Calculations on Li8N2Te (space group I4_1md) with r2SCAN yield a largest Pockels coefficient of 0.47 pm/V, a largest n3r of 6.06 pm/V and a largest n3r over the permittivity along the field of 0.41 pm/V. With r2SCAN and r2SCAN+rVV10, we obtain for wurtzite ZnTe (space group P6_3mc) a largest Pockels coefficient of 4.16 pm/V, a largest n3r of 89.8 pm/V and a largest n3r over the permittivity along the field of 8.73 pm/V. Calculations on P2Se2O9 (space group Cc) with r2SCAN yield a largest Pockels coefficient of 14.1 pm/V, a largest n3r of 111 pm/V and a largest n3r over the permittivity along the field of 3.35 pm/V. With r2SCAN, we obtain for brannerite-type V2ZnO6 a largest Pockels coefficient of 0.00 pm/V, a largest n3r of 0.00 pm/V and a largest n3r over the permittivity along the field of 0.00 pm/V. Calculations on GaSc3O6 (space group Cmc2_1) with r2SCAN yield a largest Pockels coefficient of 2.84 pm/V, a largest n3r of 27.2 pm/V and a largest n3r over the permittivity along the field of 1.65 pm/V. Calculations on BiSr4PO (space group I4mm) with r2SCAN and r2SCAN+rVV10 yield a largest Pockels coefficient of 2.02 pm/V, a largest n3r of 40.2 pm/V and a largest n3r over the permittivity along the field of 2.94 pm/V. With r2SCAN and r2SCAN+rVV10, we obtain for WTe2 (space group P-6m2) a largest Pockels coefficient of 0.12 pm/V, a largest n3r of 8.68 pm/V and a largest n3r over the permittivity along the field of 0.50 pm/V. With r2SCAN, we obtain for AlN (space group R3m) a largest Pockels coefficient of 1.60 pm/V, a largest n3r of 14.2 pm/V and a largest n3r over the permittivity along the field of 1.70 pm/V. Calculations on CdAg2SiTeS3 (space group Cm) with r2SCAN yield a largest Pockels coefficient of 5.08 pm/V, a largest n3r of 94.0 pm/V and a largest n3r over the permittivity along the field of 9.47 pm/V. Calculations on GaHo3O6 (space group Cmc2_1) with r2SCAN yield a largest Pockels coefficient of 1.91 pm/V, a largest n3r of 15.0 pm/V and a largest n3r over the permittivity along the field of 1.14 pm/V. Calculations on AgIn4GaSe8 (space group P-42m) with r2SCAN and r2SCAN+rVV10 yield a largest Pockels coefficient of 5.59 pm/V, a largest n3r of 107 pm/V and a largest n3r over the permittivity along the field of 9.70 pm/V. With r2SCAN, we obtain for ZnAg2GeS4 (space group Pmn2_1) a largest Pockels coefficient of 3.83 pm/V, a largest n3r of 64.3 pm/V and a largest n3r over the permittivity along the field of 6.98 pm/V. Calculations on NbCaO2N (space group Pmc2_1) with r2SCAN yield a largest Pockels coefficient of 35.3 pm/V, a largest n3r of 648 pm/V and a largest n3r over the permittivity along the field of 17.1 pm/V. Calculations on orthorhombic Ti2La2O7 (space group Cmc2_1) with r2SCAN yield a largest Pockels coefficient of 21.7 pm/V, a largest n3r of 261 pm/V and a largest n3r over the permittivity along the field of 4.85 pm/V. With r2SCAN and r2SCAN+U, we obtain for NiNa2O2 (space group Cmc2_1) a largest Pockels coefficient of 1.56 pm/V, a largest n3r of 13.4 pm/V and a largest n3r over the permittivity along the field of 1.60 pm/V. Calculations on AlZnON (space group Pmc2_1) with r2SCAN yield a largest Pockels coefficient of 2.62 pm/V, a largest n3r of 22.5 pm/V and a largest n3r over the permittivity along the field of 2.41 pm/V. Calculations on PtGeS (space group Pca2_1) with r2SCAN yield a largest Pockels coefficient of 0.55 pm/V, a largest n3r of 35.7 pm/V and a largest n3r over the permittivity along the field of 1.62 pm/V. With r2SCAN and r2SCAN+rVV10, we obtain for AlAgGeTe4 (space group I-4) a largest Pockels coefficient of 10.7 pm/V, a largest n3r of 348 pm/V and a largest n3r over the permittivity along the field of 28.8 pm/V. Calculations on ZnGa2GeN4 (space group I-42m) with r2SCAN yield a largest Pockels coefficient of 0.13 pm/V, a largest n3r of 1.75 pm/V and a largest n3r over the permittivity along the field of 0.17 pm/V. Calculations on Ag2SrSiS4 (space group I222) with r2SCAN yield a largest Pockels coefficient of 2.75 pm/V, a largest n3r of 37.0 pm/V and a largest n3r over the permittivity along the field of 2.61 pm/V. Calculations on InAuZr (space group F-43m) with r2SCAN yield a largest Pockels coefficient of 4.27 pm/V, a largest n3r of 402 pm/V, a largest n3r over the permittivity along the field of 17.0 pm/V and a refractive index of 4.55. Calculations on ZnGaAlSe4 (space group I-4) with r2SCAN yield a largest Pockels coefficient of 2.66 pm/V, a largest n3r of 41.0 pm/V and a largest n3r over the permittivity along the field of 4.48 pm/V. Calculations on TiCaTeO6 (space group P312) with r2SCAN yield a largest Pockels coefficient of 4.19 pm/V, a largest n3r of 37.3 pm/V and a largest n3r over the permittivity along the field of 2.35 pm/V. With r2SCAN, we obtain for SrAlON (space group Pca21) a largest Pockels coefficient of 1.55 pm/V, a largest n3r of 11.5 pm/V and a largest n3r over the permittivity along the field of 0.88 pm/V. Calculations on TaLaSr2N4 (space group Pmn2_1) with r2SCAN yield a largest Pockels coefficient of 7.48 pm/V, a largest n3r of 94.8 pm/V and a largest n3r over the permittivity along the field of 5.97 pm/V. With r2SCAN, we obtain for AgNO3 (space group R3c) a largest Pockels coefficient of 8.58 pm/V, a largest n3r of 64.1 pm/V and a largest n3r over the permittivity along the field of 8.56 pm/V. With r2SCAN, we obtain for HfZnN2 (space group I-42d) a largest Pockels coefficient of 3.76 pm/V, a largest n3r of 58.8 pm/V and a largest n3r over the permittivity along the field of 5.16 pm/V. With r2SCAN, we obtain for B2AsP (space group I-42d) a largest Pockels coefficient of 0.50 pm/V, a largest n3r of 13.8 pm/V and a largest n3r over the permittivity along the field of 1.50 pm/V. Calculations on Zn2SiO4 (space group I-42d) with r2SCAN yield a largest Pockels coefficient of 0.18 pm/V, a largest n3r of 1.06 pm/V and a largest n3r over the permittivity along the field of 0.12 pm/V. With r2SCAN and r2SCAN+rVV10, we obtain for Re2O13S2 (space group Pba2) a largest Pockels coefficient of 8.62 pm/V, a largest n3r of 46.5 pm/V and a largest n3r over the permittivity along the field of 5.23 pm/V. Calculations on Sc2Ba3TeO9 (space group P6_3mc) with r2SCAN yield a largest Pockels coefficient of 1.10 pm/V, a largest n3r of 8.77 pm/V and a largest n3r over the permittivity along the field of 0.38 pm/V. Calculations on Al6Cd4O12Te (space group I-43m) with r2SCAN yield a largest Pockels coefficient of 2.17 pm/V, a largest n3r of 12.9 pm/V, a largest n3r over the permittivity along the field of 1.83 pm/V and a refractive index of 1.813.